DFT results

formula  system  method  remark  C_Q(⁷¹Ga) [MHz]  quadrupole asymmetry parameter η
amorphous form of InGaZnO<sub>4</sub>  Ga atom (neighbours O at 1.81, 1.82, 1.86 and 1.90 Å; nearest metal Zn at 3.09 Å; 2.46 Å from the defect) at interstitial H (charge +1; as a hydroxyl; nearest metals Ga at 2.5 Å, Ga at 2.6 Å, In at 2.6 Å, Ga at 2.9 Å and Zn at 3.1 Å)  DFT (r2SCAN)  such values missed their lab check; a learned potential made the glass  -18.0  0.31